Simulation summary

| Formula | System | Functional | Remark | Result |
|---|---|---|---|---|
| Si substituting for Co at the coincidence interface of Si-terminated CoSi2(111) with Ta-terminated WC-type TaN(0001) | one antisite atom per 0.86 nm², matched at 7:12 surface cells, rotated by 10.9°, TaN strained by -2.2% and -2.2% | DFT (r2SCAN) | not checked against measurements; an idealized interface, with no sites tried inside the TaN; the conductor would break within itself first | free-surface segregation energy from a substitutional site in bulk CoSi2 (negative if bound) (antisite atom on the TaN fracture surface) -0.62 eV |
| C replacing Si at the coincidence-lattice interface between Ru(0001) and Si-terminated CoSi2(111) | solute coverage 1 atom per 0.86 nm², 7:13 coincidence cell, 5.2° rotation, Ru strained 2% and 2% | DFT (r2SCAN) | not checked against measurements; an idealized interface, with no sites tried inside the Ru; the conductor would break within itself first | bulk-to-free-surface segregation energy of a substitutional solute, bulk CoSi2 to CoSi2 fracture surface (negative ⇒ segregation favoured) -0.86 eV |